First-principles data

Cs2AgVS4 [#70], r2SCAN+rVV10 optimized structure
functional: an optimally tuned hybrid with spin-orbit coupling
computed electronic band gap: 3.2 eV

CeAcPa2O8 [#119]
functional: HSE06
computed electronic band gap: 1.8 eV

RbBaFe2Br8 [#2]
functional: HSE06
computed electronic band gap: 0.5 eV

SrFePtO6 [#149]
functional: HSE06
computed electronic band gap: 0.8 eV

Cu2HgSiTeS3 [#8]
functional: GW (G0W0@r2SCAN)
computed electronic band gap: 1.2 eV

Bi2ZnRhO6 [#146]
functional: HSE06
computed electronic band gap: 0.4 eV

KCr2ThO8 [C2]
functional: HSE06
computed electronic band gap: 0.3 eV

RbNaAlF6 [P312]
functional: HSE06
computed electronic band gap: 0.9 eV